Calculated properties

According to r²SCAN+rVV10, a neutral vacant Mn site in manganese nickel oxide Mn2NiO3 in #164 (48-atom cell, μi = μi(pure element)) (remark: doubtful: it includes the strain energy of another functional's geometry) has a defect formation enthalpy ΔHf of 2.42 eV.

According to PBEsol+D3(BJ), a neutral vacant Ge site in SnGeO4 in #65 (24-atom cell, μi = μi(pure element)) (remark: doubtful: it includes the strain energy of another functional's geometry) has a defect formation enthalpy ΔHf of 11.84 eV.

At the r²SCAN+rVV10 level, a neutral O interstitial in tantalum tungsten molybdenum silicide TaWMo2Si8 in #47 (24-atom cell, μi = μi(pure element)) (remark: doubtful: it includes the strain energy of another functional's geometry) shows a defect formation enthalpy ΔHf of 0.44 eV.

At the DFT (PBEsol) level, a neutral B interstitial in C49-titanium disilicide (supercell of 30 atoms, under silicon-rich conditions) shows a defect formation enthalpy ΔHf of 2.42 eV.